Calculated properties

## YbOs2Si2 (space group I4/mmm)
r²SCAN results
interband part of Im ε(ω) at a photon energy of 3 eV: 10
interband part of Im ε(ω) at a photon energy of 5 eV: 8.9

## Co3 Sc1 Zn9 (space group C2/m, no. 12)
r²SCAN results
site-resolved magnetic moment (Sc): 0.06 μB

## Ag2 Ge1 Te4 Zn1 (space group I-4, no. 82)
r²SCAN+rVV10 results
absolute value of eQV_zz/h at the germanium nucleus: 0.161 MHz
highest nuclear quadrupole resonance frequency of germanium: 0.027 MHz
zz component of the Te electric-field-gradient tensor in its principal axis system: 45.4 ×10²¹ V/m²
quadrupole asymmetry parameter for tellurium: 0.31

## Cu2 In2 Mg1 (space group P-3m1, no. 164)
r²SCAN results
3d orbital population per Cu atom (occupied states): 9.8
occupied Cu 3d band centre relative to E<sub>F</sub>: -3.73 eV
5s orbital population per In atom (occupied states): 1.2
occupied In 5s band centre relative to E<sub>F</sub>: -6.36 eV
5p orbital population per In atom (occupied states): 2.7
occupied In 5p band centre relative to E<sub>F</sub>: -3.45 eV

## Ir1 K2 Nd2 O7 (space group R-3c, no. 167), recoil-free γ-ray resonance absorption by iridium-193
r²SCAN results
δ<sub>IS</sub> (Ir, rel. to Ir metal): 1.08 mm/s

## Ag2 La1 (space group Cmcm, no. 63)
r²SCAN results
lightness (L*): 81
CIELAB red-green coordinate a*: 0.00
b*: 1
chroma (C*<sub>ab</sub>): 1

## Ba2Sr2Bi2Se (space group I4/mmm)
r²SCAN+rVV10 results
zz component of the Se electric-field-gradient tensor in its principal axis system: 7.29 ×10²¹ V/m²
quadrupole asymmetry parameter for selenium: 0.00

## Cr2 F2 Ge1 O4 (space group Pnma, no. 62)
HSE results
theoretical VBM–CBM gap: 5.06 eV

## Pd6 Pt2 Sn1 (space group C2/m, no. 12)
r²SCAN results
V/N: 15.4 Å³ per atom

## Ca6 Hf1 S8 (space group Fm-3m, no. 225)
r²SCAN results
ΔE<sub>f</sub>: -2.34 eV/atom

## Ti3MoCo2 (space group P4/mmm)
r²SCAN results
3d orbital population per Ti atom (occupied states): 2.9
occupied Ti 3d band centre relative to E<sub>F</sub>: -2.01 eV
4d orbital population per Mo atom (occupied states): 5.6
occupied Mo 4d band centre relative to E<sub>F</sub>: -1.93 eV
3d orbital population per Co atom (occupied states): 7.8
occupied Co 3d band centre relative to E<sub>F</sub>: -2.44 eV

## K1 Lu1 Mn1 S3 (space group Cmcm, no. 63)
r²SCAN shifted to the HSE06 gap results
index of refraction for a-polarized light (589 nm): 2.34
refractive index at 589 nm for light polarized along b: 2.12
refractive index n<sub>c</sub> at 589 nm: 2.37

## K1 Pu1 Te4 (space group P4/nbm, no. 125)
r²SCAN+rVV10 results
ΔE<sub>f</sub>: -1.00 eV/atom

## KAmO3 (space group Pm-3m)
HSE results
theoretical VBM–CBM gap: 2.53 eV

## Al3 Au1 Ir2 Zr3 (space group P-62m, no. 189)
r²SCAN results
C<sub>11</sub>: 261 GPa
C<sub>12</sub>: 99.0 GPa
C<sub>13</sub>: 148 GPa
C<sub>33</sub>: 182 GPa
C<sub>44</sub>: 96.1 GPa

## Cl1 H1 I1 Pa1 (space group R3m, no. 160)
r²SCAN+rVV10 results
magnetization: 0.24 T
spin polarization at the Fermi level: 100 %

## Ge1 Mg6 Sn2 (space group Immm, no. 71)
r²SCAN shifted to the HSE06 gap results
index of refraction for a-polarized light (589 nm): 5.49
refractive index at 589 nm for light polarized along b: 5.56
refractive index n<sub>c</sub> at 589 nm: 5.68

## Au1 Ba2 Sn2 Zn1 (space group P-6m2, no. 187), recoil-free γ-ray resonance absorption by tin-119
r²SCAN results
average Mössbauer isomer shift (IS) referenced to CaSnO<sub>3</sub> or SnO<sub>2</sub>: 1.88 mm/s

## ReP<sub>4</sub> (rhenium tetraphosphide) (space group Pbca, no. 61)
r²SCAN results
5d orbital population per Re atom (occupied states): 6.3
centroid of the occupied Re 5d PDOS (E<sub>VBM</sub> = 0): -2.77 eV
3p orbital population per P atom (occupied states): 3.4
centroid of the occupied P 3p PDOS (E<sub>VBM</sub> = 0): -5.15 eV

## Co1 Mn3 P2 (space group Pmc2<sub>1</sub>, no. 26)
r²SCAN results
zz component of the Co electric-field-gradient tensor in its principal axis system: 2.22 ×10²¹ V/m²
quadrupole asymmetry parameter for cobalt: 0.07
absolute value of eQV_zz/h at the cobalt nucleus: 22.5 MHz
highest nuclear quadrupole resonance frequency of cobalt: 4.82 MHz

## Au6 Mn1 (space group P4/mmm, no. 123)
r²SCAN results
remark: metallic, and in good metals electrons carry most of the heat
bulk modulus divided by modulus of rigidity: 4.38
longitudinal elastic wave velocity (v<sub>l</sub>): 3.23 km s⁻¹
transverse acoustic velocity: 1.35 km s⁻¹
average speed of sound: 1.53 km s⁻¹
Debye temperature: 172 K
amorphous limit of the lattice thermal conductivity: 0.47 W/mK

## Ag3 Al5 Sr2 (space group Ibam, no. 72)
r²SCAN results
reflection dip wavelength λ<sub>dip</sub>: 420 nm
dip reflectivity R<sub>dip</sub>: 44 %

## Li1 Pu2 S4 Tl1 (space group Cmcm, no. 63)
HSE results
theoretical minimum direct energy gap: 1.95 eV

## C<sub>21</sub>H<sub>14</sub>O<sub>2</sub>Se (space group P1, no. 1)
r²SCAN+rVV10 results
electron effective mass m<sub>n</sub>* (density of states): 6.7 m_e
effective density of states in the conduction band at 300 K: 4.3e+20 per cm³
CB1–CB2 separation: 0.18 eV
effective mass of holes: 12 m_e
hole DOS effective mass: 12 m_e
VB effective density of states at 300 K: 1e+21 per cm³

## Bi1 Ge2 Sc6 Te3 (space group C2/m, no. 12)
r²SCAN results
N_3d(E<sub>F</sub>) of Sc in states/(eV·Sc atom): 0.43
N_4s(E<sub>F</sub>) of Ge in states/(eV·Ge atom): 0.001
N_4p(E<sub>F</sub>) of Ge in states/(eV·Ge atom): 0.047
N_6s(E<sub>F</sub>) of Bi in states/(eV·Bi atom): 0.001
N_6p(E<sub>F</sub>) of Bi in states/(eV·Bi atom): 0.068
N_5s(E<sub>F</sub>) of Te in states/(eV·Te atom): 0.001

## As1 B1 Ba2 Pd6 (space group R-3m, no. 166)
r²SCAN results
density of states at the Fermi energy: 0.46 per eV per atom

## Mg1 Mn4 S8 (space group R-3m, no. 166)
r²SCAN results
3d orbital population per Mn atom (occupied states): 5.2
occupied Mn 3d band centre relative to E<sub>F</sub>: -3.69 eV
3p orbital population per S atom (occupied states): 4.8
occupied S 3p band centre relative to E<sub>F</sub>: -3.46 eV

## Hf1 Pa3 Rb3 Se8 (space group R-3m, no. 166)
r²SCAN+rVV10 results
ΔE<sub>f</sub>: -1.55 eV/atom

## Al2 F7 Fr1 (space group P2/m, no. 10)
r²SCAN results
3p orbital population per Al atom (occupied states): 0.5
centroid of the occupied Al 3p PDOS (E<sub>VBM</sub> = 0): -3.80 eV
2p orbital population per F atom (occupied states): 5.7
centroid of the occupied F 2p PDOS (E<sub>VBM</sub> = 0): -2.21 eV

## double perovskite Sr<sub>2</sub>YbSbO<sub>6</sub>
r²SCAN results
5d orbital population per Yb atom (occupied states): 1.3
centroid of the occupied Yb 5d PDOS (E<sub>VBM</sub> = 0): -2.93 eV
4f orbital population per Yb atom (occupied states): 13
centroid of the occupied Yb 4f PDOS (E<sub>VBM</sub> = 0): -1.33 eV
5s orbital population per Sb atom (occupied states): 0.7
centroid of the occupied Sb 5s PDOS (E<sub>VBM</sub> = 0): -7.89 eV

## Ir1 Ni2 Ru1 (space group Cm, no. 8)
r²SCAN results
3d orbital population per Ni atom (occupied states): 8.8
occupied Ni 3d band centre relative to E<sub>F</sub>: -2.01 eV
4d orbital population per Ru atom (occupied states): 7.3
occupied Ru 4d band centre relative to E<sub>F</sub>: -3.32 eV
5d orbital population per Ir atom (occupied states): 7.9
occupied Ir 5d band centre relative to E<sub>F</sub>: -3.97 eV

## TiTe (titanium monotelluride) (space group P6<sub>3</sub>/mmc, no. 194)
r²SCAN results
lightness (L*): 64
CIELAB red-green coordinate a*: 0.00
b*: 2
chroma (C*<sub>ab</sub>): 2